Computed values

Crystal; Symmetry; Method; Pressure coefficient of the highest-frequency mode [cm-1/GPa]; Gruneisen parameter of the highest phonon mode; Lowest mode Grüneisen parameter γi, excluding modes below 50 cm-1; Bulk modulus [GPa]
AgInTeSe; I212121; r2SCAN+rVV10; 6.2; 1.50; -1.1; 48